DFT results

Task: estimate the r2SCAN result for near-interfacial V_O defect with one F atom added, a-Al$_2$O$_3$ on a-InGaZnO$_4$ (d$_{int}$ = 1.5 Å (in a-InGaZnO$_4$, from interface #1)) (remark: one site in one model; the carrier is trapped on other atoms nearby; not checked against measurements).
Answer: dissociation energy for release of a free F atom, defect charge q = +1 in both initial and final states 5.93 eV

Q: What does HISS give for an O vacancy with added F near the interface of amorphous SiO2 on amorphous InGaZnO4 (model 2) (1.7 Å into the amorphous SiO2 from interface 1) (remark: one site in one model; includes a wider rearrangement of the stack; a nearby site is lower; a lower state of another sort isn't counted; not checked against measurements)?
A: The dissociation energy for release of a free F atom, E$_F$ = E$_{VBM}$ of a-InGaZnO$_4$ is 3.55 eV and the fluorine binding energy (positive when bound, relative to the free atom) for a midgap Fermi level in amorphous InGaZnO$_4$ is 5.33 eV.

Task: estimate the HSE06 result for a regular Si-Si bond with added F near the interface of SiO2 on Si(001) (0.2 Å into the amorphous SiO2 from interface 2) (remark: one site in one model; the passivant doesn't stay bonded at the defect; not checked against measurements).
Answer: dissociation energy for release of a free F atom, defect charge q = 0 in both initial and final states 3.28 eV and F binding energy with respect to the isolated atom, Fermi energy at the conduction-band edge of Si (positive if binding is favourable) 3.93 eV

Task: estimate the HISS result for near-interfacial V_O defect with one F atom added, a-HfO$_2$ on a-In$_2$O$_3$ (d$_{int}$ = 0.6 Å (in a-In$_2$O$_3$, from interface #1)) (remark: one site in one model; not checked against measurements).
Answer: dissociation energy for release of a free F atom, defect charge q = +1 in both initial and final states 5.69 eV and energy gain on capture of a free F atom (positive if bound), Fermi level at the a-In$_2$O$_3$ conduction band minimum 5.17 eV